{"compound": "the gas-phase reaction Ga(NMe2) → Ga + NMe2", "method": "a collision-limit estimate on ωB97M(2)//PBE0-D3(BJ)", "remark": "not checked against measurements", "log10 of an upper bound on the high-pressure rate constant in s⁻¹ at 200 °C": -17.5, "log10 of an upper bound on the high-pressure rate constant in s⁻¹ at 300 °C": -11.6, "log10 of an upper bound on the high-pressure rate constant in s⁻¹ at 400 °C": -7.4}
{"compound": "gas-phase reaction AlEt2 → AlEt + Et", "method": "a collision-limit estimate on ωB97M-V//PBE0-D3(BJ)", "remark": "not checked against measurements", "log10 of an upper bound on the high-pressure rate constant in s⁻¹ at 200 °C": 2.1, "log10 of an upper bound on the high-pressure rate constant in s⁻¹ at 300 °C": 5.1, "log10 of an upper bound on the high-pressure rate constant in s⁻¹ at 400 °C": 7.3}
{"compound": "gas-phase reaction VPh4 → VPh3 + Ph", "method": "a collision-limit estimate on PBE0-D3(BJ)", "remark": "not checked against measurements", "log10 of an upper bound on the high-pressure rate constant in s⁻¹ at 200 °C": -8.3, "log10 of an upper bound on the high-pressure rate constant in s⁻¹ at 300 °C": -3.4, "log10 of an upper bound on the high-pressure rate constant in s⁻¹ at 400 °C": 0.1}
{"compound": "the gas-phase reaction HfCp2I2 → HfCp2I + I", "method": "a collision-limit estimate on ωB97M-V//PBE0-D3(BJ)", "remark": "not checked against measurements", "log10 of an upper bound on the high-pressure rate constant in s⁻¹ at 200 °C": -15.5, "log10 of an upper bound on the high-pressure rate constant in s⁻¹ at 300 °C": -9.9, "log10 of an upper bound on the high-pressure rate constant in s⁻¹ at 400 °C": -5.9}
{"compound": "the gas-phase reaction TaF2Cl3 → TaFCl3 + F", "method": "a collision-limit estimate on PBE0-D3(BJ)", "remark": "not checked against measurements", "log10 of an upper bound on the high-pressure rate constant in s⁻¹ at 200 °C": -39.6, "log10 of an upper bound on the high-pressure rate constant in s⁻¹ at 300 °C": -29.5, "log10 of an upper bound on the high-pressure rate constant in s⁻¹ at 400 °C": -22.4}
{"compound": "gas-phase reaction SiMe3(OCH2CF3) → SiMe3 + OCH2CF3", "method": "a collision-limit estimate on ωB97M(2)//PBE0-D3(BJ)", "remark": "not checked against measurements", "log10 of an upper bound on the high-pressure rate constant in s⁻¹ at 200 °C": -36.0, "log10 of an upper bound on the high-pressure rate constant in s⁻¹ at 300 °C": -26.2, "log10 of an upper bound on the high-pressure rate constant in s⁻¹ at 400 °C": -19.4}
{"compound": "gas-phase reaction [InMe]2 → 2 InMe", "method": "a collision-limit estimate on ωB97M-V//PBE0-D3(BJ)", "remark": "not checked against measurements; at the collision or kT/h limit", "log10 of an upper bound on the high-pressure rate constant in s⁻¹ at 200 °C": 13.0, "log10 of an upper bound on the high-pressure rate constant in s⁻¹ at 300 °C": 13.1, "log10 of an upper bound on the high-pressure rate constant in s⁻¹ at 400 °C": 13.1}
{"compound": "gas-phase reaction [Mg(NCO)2]2 → 2 Mg(NCO)2", "method": "a collision-limit estimate on PBE0-D3(BJ)", "remark": "not checked against measurements", "log10 of an upper bound on the high-pressure rate constant in s⁻¹ at 200 °C": -5.2, "log10 of an upper bound on the high-pressure rate constant in s⁻¹ at 300 °C": -1.3, "log10 of an upper bound on the high-pressure rate constant in s⁻¹ at 400 °C": 1.5}
{"compound": "gas-phase reaction GaCl2(NH2) → GaCl2 + NH2", "method": "a collision-limit estimate on ωB97M(2)//PBE0-D3(BJ)", "remark": "not checked against measurements", "log10 of an upper bound on the high-pressure rate constant in s⁻¹ at 200 °C": -22.6, "log10 of an upper bound on the high-pressure rate constant in s⁻¹ at 300 °C": -15.5, "log10 of an upper bound on the high-pressure rate constant in s⁻¹ at 400 °C": -10.6}
{"compound": "the gas-phase reaction TeHF → TeH + F", "method": "a collision-limit estimate on ωB97M-V//PBE0-D3(BJ)", "remark": "not checked against measurements; spin-orbit coupling is treated only roughly", "log10 of an upper bound on the high-pressure rate constant in s⁻¹ at 200 °C": -20.8, "log10 of an upper bound on the high-pressure rate constant in s⁻¹ at 300 °C": -14.4, "log10 of an upper bound on the high-pressure rate constant in s⁻¹ at 400 °C": -9.9}
{"compound": "gas-phase reaction CoCl2(thf) → CoCl2 + THF", "system": "thf: tetrahydrofuran", "method": "a collision-limit estimate on ωB97M-V//PBE0-D3(BJ)", "remark": "not checked against measurements", "log10 of an upper bound on the high-pressure rate constant in s⁻¹ at 200 °C": 7.2, "log10 of an upper bound on the high-pressure rate constant in s⁻¹ at 300 °C": 9.0, "log10 of an upper bound on the high-pressure rate constant in s⁻¹ at 400 °C": 10.2}
{"compound": "gas-phase reaction Si(NMe2)4 → Si(NMe2)3 + NMe2", "method": "a collision-limit estimate on PBE0-D3(BJ)", "remark": "not checked against measurements", "log10 of an upper bound on the high-pressure rate constant in s⁻¹ at 200 °C": -21.4, "log10 of an upper bound on the high-pressure rate constant in s⁻¹ at 300 °C": -14.0, "log10 of an upper bound on the high-pressure rate constant in s⁻¹ at 400 °C": -8.8}